Calculated properties

The etch step (*N)2(*NH)SiH + HF(g) + NH3(g) → (*N)2SiHF···*NH2 + NH3(g) (HF adding across the Si-N back bond (to *NH), with NH3 as the proton's relay) on β-Si₃N₄(0001) with 6.0 Si-H and 6.0 NH per nm² (1.50 nm² surface cell) was studied in transition-state theory on HSE06-D3(BJ)//r2SCAN+rVV10 with a CCSD(T) cluster correction (remark: r2SCAN+rVV10 missed its lab check on barriers), where its log10 of the rate constant of crossing the barrier in s⁻¹ (from the adsorbed state, 25 °C) equals -9.0, its log10 of the rate constant of crossing the barrier in s⁻¹ (from the adsorbed state, 250 °C) equals -0.4 and its log10 of the rate constant of crossing the barrier in s⁻¹ (from the adsorbed state, 600 °C) equals 4.2.

Within transition-state theory on rev-vdW-DF2//r2SCAN+rVV10, the reaction GeCl3* + H* → GeCl2* + HCl(g) (elimination from an adsorbed fragment; the group's Cl leaves with the other site's H) at two bonded surface atoms (Ge-GeCl3 and Ge-H) on otherwise hydrogen-covered germanium (110) surface (1.36 nm² surface cell) (remark: not checked against measurements; the products lie above the transition state) is found to have a log10 of the rate constant of crossing the barrier in s⁻¹ (300 °C) of 0.9, a log10 of the rate constant of crossing the barrier in s⁻¹ (400 °C) of 2.8 and a log10 of the rate constant of crossing the barrier in s⁻¹ (500 °C) of 4.2.

Within transition-state theory on rev-vdW-DF2//r2SCAN+rVV10, the reaction In(CH3)3(g) → In(CH3)2* + CH3* (dissociative adsorption) at two neighbouring rebonded atoms at a step's foot (bare Si and bare Si) on otherwise H-covered Si(001)-(2×1) with SB steps (rebonded) (4.73 nm² surface cell) (remark: r2SCAN+rVV10 missed its lab check on barriers; a barrierless path may exist; a lower path may exist) is found to have a log10 of the rate constant of crossing the barrier in s⁻¹ (from the adsorbed state, 1000 °C) of 11.5.

The etch step (*O)3SiF + HF(g) + HF(g) → (*O)2SiF2 + *OH + HF(g) (HF breaking the Si-O back bond, with a second HF as the proton's relay) on a-SiO₂ with a surface fluorine concentration of 4.1 at./nm² (Si site with initial bond lengths Si-F 1.56 Å and Si-O 1.61, 1.62, 1.64 Å, breaking the 1.64 Å bond, 1.45 nm² cell) was studied in transition-state theory on HSE06-D3(BJ)//r2SCAN+rVV10 with a ωB97M-V cluster correction (remark: r2SCAN+rVV10 missed its lab check on barriers; one patch of a glass that a learned potential made; one site of one small amorphous model; the surface is metastable, as it has a lower form), where its log10 of the rate constant of crossing the barrier in s⁻¹ (from the adsorbed state, 25 °C) equals -3.6, its log10 of the rate constant of crossing the barrier in s⁻¹ (from the adsorbed state, 250 °C) equals 3.0 and its log10 of the rate constant of crossing the barrier in s⁻¹ (from the adsorbed state, 600 °C) equals 6.5.